Simulation summary

## Nb₂V₄Ga₃C₃ (No. 15)
r²SCAN results
mean Bader basin volume (Nb): 13.5 Å³
mean Bader basin volume (V): 9.4 Å³
mean Bader basin volume (Ga): 17.9 Å³
mean Bader basin volume (C): 10.7 Å³

## Sc₅Zn₃ (No. 123)
r²SCAN results
mean Bader charge (Zn): -1.64 e

## CuInTiSe3 (P21/m)
r²SCAN results
elastic constant (C44): 24.2 GPa
elastic constant (C55): 20.2 GPa
elastic constant (C66): 26.3 GPa
elastic constant (C15): -0.5 GPa
elastic constant (C25): 4.0 GPa
elastic constant (C35): 18.3 GPa

## Na3ScBr6 (P-31c)
r2SCAN+SOC results
valence spin splitting: 0.00 meV
valence spin splitting coefficient α: 0.00 eV Å
conduction spin splitting: 0.00 meV
conduction spin splitting coefficient α: 0.00 eV Å

## BaRuGa₂Al (No. 123)
r²SCAN results
plasma frequency: 2.93 eV
rms Fermi velocity: 3.81 ×10⁵ m/s
resistivity times mean free path: 23.6 ×10⁻¹⁶ Ω m²
lowest plasma frequency: 2.89 eV
highest plasma frequency: 3.01 eV
resistivity times mean free path along best axis: 22.7 ×10⁻¹⁶ Ω m²

## CaNi₂Cu (No. 160)
r²SCAN results
nearest neighbours (Ni–Ni): 2.33 Å
nearest neighbours (Ni–Cu): 2.38 Å
nearest neighbours (Ca–Ni): 2.74 Å

## TlBiOSe (P4/nmm)
r2SCAN+rVV10 results
volume: 22.6 Å³ per atom

## Cs₂VBr₄F₂ (No. 12)
HSE results
calculated least direct gap: 2.43 eV

## (NH₄)₂CrCl₆ (No. 225)
HSE results
calculated band gap: 1.24 eV

## Y₁₂Ni₆Pb (No. 204)
r²SCAN results
mean Bader charge (Y): 1.25 e
mean Bader charge (Ni): -1.89 e
mean Bader charge (Pb): -2.35 e

## Cs₈Ga₁₁Cl (No. 167)
r²SCAN results
energy above hull: 0.0 meV/atom
cohesive energy: 2.34 eV/atom
density: 4.21 g/cm³

## Sc₂CoNi (No. 225)
r²SCAN results
mean Bader charge (Sc): 1.47 e
mean Bader charge (Co): -1.38 e
mean Bader charge (Ni): -1.56 e

## CsZn₂In₂F₇ (No. 155)
HSE results
calculated least direct gap: 2.97 eV
calculated band gap with spin-orbit coupling: 2.23 eV

## η-carbide-type Zr₄Pt₂O
r²SCAN results
nearest neighbours (Zr–O): 2.34 Å
nearest neighbours (Zr–Pt): 2.76 Å

## Ti₄IrC₂ (No. 63)
r²SCAN results
mean Bader basin volume (Ti): 9.5 Å³
mean Bader basin volume (Ir): 25.4 Å³
mean Bader basin volume (C): 13.6 Å³

## Ti3Ni5 (P4/mmm)
r²SCAN results
plasma frequency: 3.85 eV
rms Fermi velocity: 3.59 ×10⁵ m/s
resistivity times mean free path: 12.4 ×10⁻¹⁶ Ω m²
lowest plasma frequency: 2.24 eV
highest plasma frequency: 4.44 eV
resistivity times mean free path along best axis: 9.31 ×10⁻¹⁶ Ω m²

## LiTl₄F₅ (No. 87)
r2SCAN shifted to the HSE06 gap results
refractive index at 589 nm (across c): 2.14
refractive index at 589 nm (along c): 2.19

## V₆RuRh (No. 65)
r²SCAN results
elastic constant (C44): 137 GPa
elastic constant (C55): 72.1 GPa
elastic constant (C66): 70.4 GPa

## Mg₄Au₃Bi (No. 166)
r²SCAN results
formation energy: -0.46 eV per atom

## TiTa3B4 (Pmm2)
r²SCAN results
remark: metallic, and in good metals electrons carry most of the heat
bulk over shear modulus: 1.26
longitudinal sound speed: 6.95 km/s
transverse sound speed: 4.32 km/s
mean sound speed: 4.76 km/s
Debye temperature: 637 K
minimum lattice thermal conductivity: 1.7 W/(m K)

## Ti₅Mo₂Rh (No. 55)
r²SCAN results
resistivity times mean free path along worst axis: 21.1 ×10⁻¹⁶ Ω m²
spin polarisation of current: 14 %

## CrSbI₆ (No. 5)
r2SCAN+U+rVV10 shifted to the HSE06 gap results
refractive index at long wavelengths: 2.61
electronic permittivity: 6.80
refractive index at 589 nm: 3.06
birefringence at long wavelengths: 0.110
birefringence at 589 nm: 0.174
onset of direct absorption at 1 per μm: 1.65 eV

## Na₂Li₂SeS (No. 99)
r2SCAN shifted to the HSE06 gap results
onset of direct absorption at 1 per μm: 3.75 eV
calculated onset above band gap: 0.04 eV
onset of direct absorption at 10 per μm: 4.66 eV
direct absorption at 589 nm: 0.00 per μm
efficiency of an ideal solar cell 0.5 μm thick by direct absorption: 0.4 %

## Ba₂Ag₅GaAl₄ (No. 38)
r²SCAN results
shear modulus: 33.8 GPa
Young's modulus: 85.5 GPa
Poisson ratio: 0.27
density: 6.21 g/cm³
hydrostatic bulk modulus: 60.7 GPa
universal anisotropy index: 0.25

## Hf₃Pt₁₂Cu (No. 123)
r²SCAN results
field gradient Vzz (Cu): 1.02 ×10²¹ V/m²
field gradient's asymmetry (Cu): 0.00
quadrupole coupling size (Cu): 5.45 MHz
highest NQR line (Cu): 2.72 MHz

## K₆Fe₃Br₁₄ (No. 1)
r2SCAN+U+rVV10 results
mean Bader basin volume (K): 21.5 Å³
mean Bader basin volume (Fe): 12.4 Å³
mean Bader basin volume (Br): 40.4 Å³

## iridium(IV) oxide (IrO₂) (No. 136)
r²SCAN results
plasma frequency: 3.95 eV
rms Fermi velocity: 3.70 ×10⁵ m/s
resistivity times mean free path: 12.0 ×10⁻¹⁶ Ω m²
lowest plasma frequency: 3.23 eV
highest plasma frequency: 4.27 eV
resistivity times mean free path along best axis: 10.7 ×10⁻¹⁶ Ω m²

## C₅H₇N₉ (No. 7)
r2SCAN+rVV10 shifted to the HSE06 gap results
refractive index at long wavelengths: 1.73
electronic permittivity: 3.01
refractive index at 589 nm: 1.77
birefringence at long wavelengths: 0.443
birefringence at 589 nm: 0.478
Abbe number: 29

## CaAu3Sn2 (C2/m)
r²SCAN results
bulk modulus: 78 GPa

## Pt₅Ag (No. 123)
r²SCAN results
density: 19.2 g/cm³

## Ta₂Te (No. 129)
r2SCAN+rVV10 results
mean Bader charge (Ta): 0.35 e
mean Bader charge (Te): -0.71 e

## C₄H₉Br₂NO₂ (No. 19)
r2SCAN+rVV10 results
formation energy: -0.42 eV per atom